InZr$_5$ [P-62m, no. 189] by MS-B86bl => electronic density of states near the Fermi level (within about 0.4 eV) 0.992 states/eV per atom
Zn$_5$Hf$_4$Sc(101) surface [P4/mmm, no. 123], film 9.6 angstroms in thickness by HISS => WF 3.8 eV
TaVCSe$_2$, ultrathin sheet by DFT (PBEsol) => electronic density of states near the Fermi level (within about 0.4 eV) 0.265 states/eV per atom
CuRu$_2$NbTa$_2$(110) surface [P4mm, no. 99], film 8.5 angstroms in thickness by HSE06 hybrid DFT => electronic density of states near the Fermi level (within about 0.2 eV) 0.456 states/eV per atom
Sc$_4$O$_5$ [I4/m, no. 87] by r2SCAN meta-GGA => cell volume per atom 12 Å^3/atom
LiK$_2$BP$_2$ [C2/m, no. 12] by DFT (PBEsol) => bulk modulus B 24 GPa
BiNiLa(110) surface [F-43m, no. 216], film 7.0 angstroms in thickness by HSE06 hybrid DFT => conduction band minimum below the vacuum level 3.3 eV
bismuth tantalate (BiTaO$_4$) [Cm, no. 8], (010) facet, film 7.9 angstroms in thickness by DFT-LDA (remark: doubtful: it includes the strain energy of another functional's geometry) => E$_{surf}$ 0.6 J/m²
rhombohedral bismuth ferrite [R3c, no. 161], P-for-Bi substitution, substituted fraction x = 1/8 by DFT (PBEsol) => total magnetic moment per cell 0.000 μ_B, largest single-site spin moment (m$_{max}$) 3.556 μ_B
Mg8ScPt6 [R-3], (11-20) surface, 7.7 Å film by HSE06 hybrid DFT (remark: doubtful: it includes the strain energy of another functional's geometry) => E$_{surf}$ 1.3 J/m²
K$_2$RbI$_3$ [Immm, no. 71] by DFT (PBEsol) => softest optical mode frequency at q = 0 (negative if unstable) 37.21 1/cm
InGa2AlO6 [C2/c], (001) surface, 10.4 Å film by HSE06 hybrid DFT => calculated minimum direct band gap 3.305 eV